compound, space group, case, functional, E_surf [J m⁻²]
KNa2P, "Pmmn, No. 59", "(1 0 0) slab, film thickness 19.6 Å", r²SCAN, 0.51